Pb4Te3Se (Pmmm) was studied in r2SCAN meta-GGA, where its G_VRH equals 26.68 GPa, its VRH Young's modulus equals 66.58 GPa, its Hill-averaged Poisson ratio equals 0.247, its longitudinal wave velocity of the polycrystalline aggregate equals 3.157 km s⁻¹, its vt (polycrystal) equals 1.829 km s⁻¹ and its elastic Debye temperature θD equals 187.3 K.
Within r²SCAN+D3(BJ), As3In6PSb2 (P31m) is found to have a G_VRH of 25.05 GPa, a VRH Young's modulus of 64.93 GPa, a highest Gamma-point phonon wavenumber of the calculated cell of 317.5 cm-1, an alloy formation enthalpy from the P3m1 parent compounds In2AsSb and In2AsP of -4.147 meV atom⁻¹, a Hill-averaged Poisson ratio of 0.296 and a HV (empirical estimate) of 3.783 GPa.
Within SevenNet-l3i5 (machine-learned potential), LuTiB2O6 (R-3) is found to have a G_VRH of 61.15 GPa, a VRH Young's modulus of 162.7 GPa, a highest Gamma-point phonon wavenumber of the calculated cell of 1152 cm-1 and an alloy formation enthalpy from the R-3c parent compounds LuBO3 and TiBO3 of 6.694 meV atom⁻¹.
Within PET-OMat-S (machine-learned potential), AlGa3As4 (Pm-3m) is found to have a G_VRH of 26.66 GPa, a VRH Young's modulus of 70.74 GPa, an alloy formation enthalpy from the Fm-3m parent compounds AlAs and GaAs of 3.403 meV atom⁻¹, a Hill-averaged Poisson ratio of 0.326, a longitudinal wave velocity of the polycrystalline aggregate of 4.237 km s⁻¹ and a vt (polycrystal) of 2.151 km s⁻¹.